At the rev-vdW-DF2 level, neutral antisite Hf on the Sb sublattice (next to 3 Hf and 3 Zr) in HfZr3Sb2P2 (P3m1, trigonal) (supercell of 32 atoms) shows a density of states within about 0.4 eV of the Fermi energy of 0.480 states/eV per atom.
At the r2SCAN-L level, Pd2Si (palladium silicide) (P31m, trigonal) shows a density of states within about 0.4 eV of the Fermi energy of 0.231 states/eV per atom.
According to rev-vdW-DF2, Nb3Ir (Pm-3n) has a density of states within about 0.4 eV of the Fermi energy of 0.760 states/eV per atom.
According to r²SCAN, a neutral P-site vacancy (site 2 of 3) in In6Al2N5P3 (Cm, monoclinic) (supercell of 32 atoms) has a density of states within about 0.4 eV of the Fermi energy of 0.109 states/eV per atom.